Simulation summary

According to r²SCAN, Zr3Pt4Si4 in Immm has a mean Bader basin volume (Zr) of 13.8 Å³, a mean Bader basin volume (Pt) of 20.8 Å³ and a mean Bader basin volume (Si) of 13.5 Å³.
According to r²SCAN, ScMgPt6 in P4/mmm, No. 123 has a states at Fermi level with spin-orbit coupling of 0.77 per eV per atom and a cohesive energy with spin-orbit coupling of 5.42 eV/atom.